Simulation summary

When WRu3Al2 (P4/mmm, tetragonal) (-2% biaxial strain in the (100) plane) is calculated with DFT-PBEsol, the lowest optical phonon at the zone centre (negative if imaginary) is 111.6 cm⁻¹.

When SnPtS2Te2 (P2/m, monoclinic) is calculated with r²SCAN+D3(BJ), the lowest optical phonon at the zone centre (negative if imaginary) is 81.59 cm⁻¹.

When TaNbVW (F-43m, cubic) is calculated with DFT-HSE06, the lowest optical phonon at the zone centre (negative if imaginary) is 141.3 cm⁻¹.

When HfTa2Nb3C6 (P4/mmm, tetragonal) is calculated with DFT-PBEsol, the lowest optical phonon at the zone centre (negative if imaginary) is 92.54 cm⁻¹, the resistivity from phonons at 300 K (in the basal plane) is 21.16 μΩ cm, the resistivity from phonons at 300 K (along c) is 18.21 μΩ cm, the electron-phonon coupling constant λ is 0.748 and the electrons' mean free path at 300 K is 4.350 nm.

We ran DFT-HSE06 on SrNiSi (P4/nmm, tetragonal) and found that its lowest optical phonon at the zone centre (negative if imaginary) is 76.58 cm⁻¹.

When ordered SrSe0.8Te0.2 (Immm, orthorhombic) (+1.2% uniaxial strain along [001]) is calculated with DFT-PBEsol, the lowest optical phonon at the zone centre (negative if imaginary) is 55.51 cm⁻¹, the mean electronic relative permittivity is 5.572 and the long-wavelength refractive index (mean over directions) is 2.361.

We ran MACE-MPA-0 (machine-learned potential) on BaAuSn (P63/mmc) and found that its lowest optical phonon at the zone centre (negative if imaginary) is 34.26 cm⁻¹.

When SrPbC4N4S4 (C2, monoclinic) (on the lattice of BaPbC4N4S4) is calculated with DFT-HSE06, the lowest optical phonon at the zone centre (negative if imaginary) is 38.32 cm⁻¹.

When Sc2TaPt3 (Immm, orthorhombic) is calculated with DFT-PBEsol, the lowest optical phonon at the zone centre (negative if imaginary) is 61.26 cm⁻¹.

We ran DFT-PBEsol on MgHg3SeTe3 (R3m, rhombohedral) (+0.8% biaxial strain in the (0001) plane) and found that its lowest optical phonon at the zone centre (negative if imaginary) is 16.61 cm⁻¹.

When CdGdPtGe2 (I-4m2) is calculated with DFT-PBEsol, the lowest optical phonon at the zone centre (negative if imaginary) is 59.37 cm⁻¹.

We ran AM05 on Sc6O (P-31m, trigonal) (-4.5% uniaxial strain along [0001]) and found that its lowest optical phonon at the zone centre (negative if imaginary) is 161.9 cm⁻¹.

We ran DFT-r2SCAN on TiV2CN2 (P3m1) (on the lattice of TiW2CN2) and found that its lowest optical phonon at the zone centre (negative if imaginary) is 150.6 cm⁻¹.

We ran DFT-PBEsol on ScGa3O6 (P-6m2, hexagonal) and found that its lowest optical phonon at the zone centre (negative if imaginary) is 83.94 cm⁻¹, its mean electronic relative permittivity is 4.611, its long-wavelength refractive index (mean over directions) is 2.147 and its birefringence (extraordinary less ordinary index) is -0.052.

We ran rVV10 on VMoSe4 (P-6m2, hexagonal) and found that its lowest optical phonon at the zone centre (negative if imaginary) is 24.97 cm⁻¹.

We ran DFT-HSE06 on BeZn3O4 (I-42m, tetragonal) (at 5 GPa) and found that its lowest optical phonon at the zone centre (negative if imaginary) is 150.5 cm⁻¹.

When Ta4Pt3 (P6/mmm, hexagonal) is calculated with PET-OMat-S (machine-learned potential), the lowest optical phonon at the zone centre (negative if imaginary) is 44.15 cm⁻¹.

When Sn3Te2Se (R32, rhombohedral) is calculated with PET-OMat-S (machine-learned potential), the lowest optical phonon at the zone centre (negative if imaginary) is -86.62 cm⁻¹.

We ran DFT-PBEsol on Na2AuCuTe2 (P-6m2) and found that its lowest optical phonon at the zone centre (negative if imaginary) is -29.32 cm⁻¹.

When Sc3ZnGa3Ge2 (P-62m, hexagonal) is calculated with MACE-MPA-0 (machine-learned potential), the lowest optical phonon at the zone centre (negative if imaginary) is 77.86 cm⁻¹.

We ran DFT-PBEsol on GaAl2P3 (I-4m2, tetragonal) (at 1 GPa) and found that its lowest optical phonon at the zone centre (negative if imaginary) is 106.0 cm⁻¹, its mean lattice thermal conductivity at 300 K is 39.76 W/(m K), its lattice thermal conductivity across the c axis at 300 K is 44.17 W/(m K) and its mean lattice thermal conductivity at 300 K with a single isotope of each element is 40.57 W/(m K).

We ran r²SCAN+rVV10 on 1T-PtSe2 (P-3m1) (on the lattice of CrSe2) and found that its lowest optical phonon at the zone centre (negative if imaginary) is 184.1 cm⁻¹.

When MgTiPt6 (P4/mmm, tetragonal) is calculated with SevenNet-0 (machine-learned potential), the lowest optical phonon at the zone centre (negative if imaginary) is 60.30 cm⁻¹.

When RuO4 (I-42m, tetragonal) is calculated with PET-MAD-S 1.6+D3(BJ) (machine-learned potential), the lowest optical phonon at the zone centre (negative if imaginary) is 84.78 cm⁻¹.

When Mg2HgO3 (R-3m) is calculated with DFT-PBEsol, the lowest optical phonon at the zone centre (negative if imaginary) is 108.0 cm⁻¹.

When HfPd2Ag (P4/mmm, tetragonal) is calculated with PET-OMat-S (machine-learned potential), the lowest optical phonon at the zone centre (negative if imaginary) is 26.43 cm⁻¹.

When HPbSeCl (C2/m, monoclinic) (+3% biaxial strain in the (001) plane, other dimensions held) is calculated with r²SCAN+rVV10, the lowest optical phonon at the zone centre (negative if imaginary) is 29.03 cm⁻¹.

When MgCd2Se2Te (Cmc21, orthorhombic) is calculated with DFT-PBEsol, the lowest optical phonon at the zone centre (negative if imaginary) is 25.46 cm⁻¹, the mean lattice thermal conductivity at 300 K is 2.952 W/(m K) and the mean lattice thermal conductivity at 300 K with a single isotope of each element is 3.000 W/(m K).

When Cu2CoSiSe2Te2 (C2, monoclinic) is calculated with PET-OMat-S (machine-learned potential) (remark: not the ground state), the lowest optical phonon at the zone centre (negative if imaginary) is 57.24 cm⁻¹.

We ran rVV10 on Mo2SSe2Te (P3m1, trigonal) and found that its lowest optical phonon at the zone centre (negative if imaginary) is 23.99 cm⁻¹.

When GaAl3B2P6 (P3m1, trigonal) is calculated with DFT-r2SCAN, the lowest optical phonon at the zone centre (negative if imaginary) is 65.87 cm⁻¹, the mean lattice thermal conductivity at 300 K is 22.85 W/(m K), the lattice thermal conductivity across the c axis at 300 K is 26.61 W/(m K) and the mean lattice thermal conductivity at 300 K with a single isotope of each element is 23.16 W/(m K).

We ran PET-OMat-S (machine-learned potential) on TiSnS2Te2 (C2, monoclinic) and found that its lowest optical phonon at the zone centre (negative if imaginary) is 20.89 cm⁻¹.